Calculated properties

formula  space group  method  result
tetragonal CaLa2ZnN  P4/mmm  r²SCAN+rVV10  400–700 nm absorption cross section per volume of a sphere in water in the small-particle limit 28 μm²/μm³; 700–1350 nm absorption cross section per volume of a sphere in water in the small-particle limit 10 μm²/μm³
orthorhombic Y(SeH)Se  Pmn21  r²SCAN+rVV10  electron effective mass m* 0.95 m0
trigonal LiTlMnCl6  P312  r²SCAN + SOC  magneto-crystalline anisotropy energy density K_MCA -0.060 MJ/m³; magnetocrystalline anisotropy (MCA) -0.075 meV per magnetic atom
FeRuIrSi  F-43m  DFT (r2SCAN)  ε′(633 nm) 19; imaginary part of the relative permittivity at 633 nm 21
monoclinic Cr2TaSe6  C2/m  r²SCAN+rVV10  EFG V_zz (Cr) -1.54 ×10²¹ V/m²; (V_xx − V_yy)/V_zz at the Cr site 0.76; Cr quadrupolar coupling constant C_Q (absolute value) 5.58 MHz; highest nuclear quadrupole resonance frequency of chromium 3.04 MHz; EFG V_zz (Ta) -15.0 ×10²¹ V/m²; (V_xx − V_yy)/V_zz at the Ta site 0.56
orthorhombic Co3Ir  Cmmm  DFT (r2SCAN)  saturation magnetization 1.60 T; spin polarization at the Fermi level -49 %
CrNiP2  Pmc21  DFT (r2SCAN)  EFG V_zz (Cr) 3.89 ×10²¹ V/m²; (V_xx − V_yy)/V_zz at the Cr site 0.90; Cr quadrupolar coupling constant C_Q (absolute value) 14.1 MHz; highest nuclear quadrupole resonance frequency of chromium 7.94 MHz; EFG V_zz (Ni) 0.81 ×10²¹ V/m²; (V_xx − V_yy)/V_zz at the Ni site 0.46
orthorhombic Ni5FeO4(BO3)2  Pmc21  hybrid DFT (HSE06)  max. abs. magnetic moment per Fe atom (within atomic spheres) 3.98 Bohr magnetons; max. abs. magnetic moment per Ni atom (within atomic spheres) 1.71 Bohr magnetons; max. abs. magnetic moment per O atom (within atomic spheres) 0.18 Bohr magnetons
orthorhombic TaRh5  Cmmm  DFT (r2SCAN)  shortest Ta–Rh bond length 2.68 Å; nearest-neighbour spacing d(Rh–Rh) 2.69 Å
rhombohedral BaCa2Mg2Sn2  R-3m  DFT (r2SCAN)  shortest Mg–Sn bond length 2.99 Å; shortest Ca–Mg bond length 3.14 Å; shortest Ba–Sn bond length 3.76 Å
orthorhombic V5Fe6Al  Immm  DFT (r2SCAN)  net spin moment 0.4 Bohr magnetons per atom
Fr4K2BiSb  P-6m2  r²SCAN+rVV10  m_h (∥ ab) 1.8 m0; hole effective mass along the c axis 2.4 m0
tetragonal YAuAl3  I4mm  DFT (r2SCAN)  n(Y 4d) per atom summed over filled states 2.1; centre of gravity of the occupied Y 4d states with respect to the Fermi energy -2.30 eV; n(Au 5d) per atom summed over filled states 9.5; centre of gravity of the occupied Au 5d states with respect to the Fermi energy -5.99 eV; n(Al 3p) per atom summed over filled states 2.3; centre of gravity of the occupied Al 3p states with respect to the Fermi energy -3.52 eV
monoclinic NaSn2SbBr8  P2/m  r²SCAN+rVV10  EFG V_zz (Sb) 2.76 ×10²¹ V/m²; (V_xx − V_yy)/V_zz at the Sb site 0.59; Sb quadrupolar coupling constant C_Q (absolute value) 36.3 MHz; highest nuclear quadrupole resonance frequency of antimony 10.3 MHz
orthorhombic Na2V3O5(PO4)2  Pccn  r²SCAN+U  electron effective mass m* 12.00 m0
tetragonal Ra3VO5  I4/mcm  r²SCAN+U  electron effective mass m_n* (density of states) 5.4 m0; conduction band effective density of states N_c at 300 K 3.1e+20 cm^-3; energy separation to the next conduction band of the same spin 0.47 eV; m_h 37 m0; hole density-of-states effective mass 23 m0; valence band effective density of states N_v at 300 K 2.8e+21 cm^-3
TaNb3Mo  Cm  DFT (r2SCAN)  average volume per atom 17 Å^3/atom
orthorhombic Cr2FeGeN  Pmm2  DFT (r2SCAN)  highest spin moment in any atom-centred sphere 2.51 Bohr magnetons
rhombohedral Nb4WSe10  R3m  hybrid DFT (HSE06)  max. abs. magnetic moment per Nb atom (within atomic spheres) 0.60 Bohr magnetons
Sc5Sb4As  I4/mmm  DFT (r2SCAN)  CIE L* 72; CIE a* 1; CIE b* 0.00; CIELAB chroma C* 1
rhombohedral TlAg2SbCl6  R-3  r²SCAN+rVV10  electron mass m* in the basal (ab) plane 0.68 m0; conduction-band effective mass along c 1.6 m0
tetragonal Y2Ir3CuGa4  P-4m2  DFT (r2SCAN)  reflectivity for light of wavelength 450 nm 54 %; reflectivity for light of wavelength 550 nm 49 %; reflectivity for light of wavelength 633 nm 59 %; reflectivity for light of wavelength 650 nm 60 %
monoclinic Sc2Cr2Si2C  C2/m  DFT (r2SCAN)  shortest Cr–C bond length 1.89 Å; nearest-neighbour spacing d(Si–Si) 2.37 Å; shortest Sc–C bond length 2.40 Å
tetragonal MgIn3Sn4  P4/mmm  DFT (r2SCAN)  mean Mg Bader volume 7.9 Å^3; mean In Bader volume 25.1 Å^3; mean Sn Bader volume 31.2 Å^3